DFT results

GGA-PBE run on orthorhombic Ta₃Hf₄TiSi₈ (space group Pmm2) finished: near-Fermi-level density of states (DOS, window half-width ≈ 0.4 eV) = 0.525 states/eV per atom
GGA-PBE run on monoclinic PtNiGe (space group Pm), -0.8% biaxial strain in the (010) plane finished: near-Fermi-level density of states (DOS, window half-width ≈ 0.4 eV) = 0.306 states/eV per atom, strain-induced change in total energy = 0.517 meV per atom, direction-averaged in-plane stress σip (positive for tension) = -0.756 GPa
LDA run on ZrVSe4 (space group Pc), -3.6% biaxial strain in the (001) plane finished: near-Fermi-level density of states (DOS, window half-width ≈ 0.4 eV) = 0.387 states/eV per atom, spin polarization near EF = 62.04 %, largest on-site spin moment = 1.459 μ_B
GGA-PBE run on Ti3TaNb4Ru8 (space group P4mm), +1% biaxial strain in the (100) plane finished: near-Fermi-level density of states (DOS, window half-width ≈ 0.4 eV) = 0.789 states/eV per atom, direction-averaged in-plane stress σip (positive for tension) = 3.895 GPa
r2SCAN+D3(BJ) run on trigonal Y₂Bi₂AsCl (space group P3m1) finished: near-Fermi-level density of states (DOS, window half-width ≈ 0.4 eV) = 0.656 states/eV per atom
LDA run on orthorhombic HfZr₃Si₄ (space group Pmma), on the lattice of HfTi3Si4 finished: near-Fermi-level density of states (DOS, window half-width ≈ 0.4 eV) = 0.390 states/eV per atom
LDA run on CuAuAg6In4 (space group Cm) finished: near-Fermi-level density of states (DOS, window half-width ≈ 0.4 eV) = 0.282 states/eV per atom
GGA-PBE run on trigonal TaSiC₂ (space group P3m1), P3m1 order with 12% unlike pairs (remark: doubtful: the average over energy may be far from the value at the Fermi level itself, and can even change the other way) finished: near-Fermi-level density of states (DOS, window half-width ≈ 0.4 eV) = 0.226 states/eV per atom
GGA-PBE run on 6H-perovskite LiBa₃Ru₂O₉ (remark: not the ground state; doubtful) finished: near-Fermi-level density of states (DOS, window half-width ≈ 0.4 eV) = 0.374 states/eV per atom, largest on-site spin moment = 1.127 μ_B
GFN1-xTB (tight binding) run on rhombohedral LiTi₈O₁₃ (space group R3̄), at 8 GPa finished: near-Fermi-level density of states (DOS, window half-width ≈ 0.4 eV) = 0.915 states/eV per atom
revPBE run on orthorhombic TiPtNi₂Si₈ (space group Cmmm) finished: near-Fermi-level density of states (DOS, window half-width ≈ 0.4 eV) = 0.415 states/eV per atom
GGA-PBE run on tetragonal TiVO₄ (space group P4̄2₁m) finished: near-Fermi-level density of states (DOS, window half-width ≈ 0.4 eV) = 0.387 states/eV per atom, spin polarization near EF = 93.76 %, largest on-site spin moment = 0.940 μ_B